First-principles data

When PbTiO3 (Pm-3m) is measured, the C11 is 234 GPa (cubic paraelectric, 783 K) and the C44 is 62 GPa (cubic paraelectric, 783 K). When PbTiO3 (P4mm) is measured, the Young's modulus is 81 GPa (298 K). cubic PbTiO3 (space group Pm-3m) was studied in PBE, where its arithmetic mean of the Voigt and Reuss shear moduli equals 91.00 GPa, its isotropic Young's modulus in the Voigt–Reuss–Hill (VRH) scheme equals 232.4 GPa, its stiffness matrix element C11 equals 285.3 GPa, its stiffness matrix element C12 equals 118.3 GPa and its stiffness matrix element C44 equals 96.37 GPa.

Ag3NbSe4 (space group #111) was studied in r2SCAN (remark: doubtful: it includes the strain energy of another functional's geometry), where its configurational energy (P-43m ordering taken as zero) equals 68.97 meV per atom.

nickel germanide (space group #194) was studied in LDA, where its DOS within ~0.2 eV of EF equals 0.450 states/eV per atom, its ⟨vF⟩ equals 7.386 10⁵ m/s and its relative total energy (Pnma phase taken as zero) equals 32.51 meV per atom.

Within LDA, NbSeTe (space group #164) is found to have a DOS within ~0.2 eV of EF of 1.004 states/eV per atom.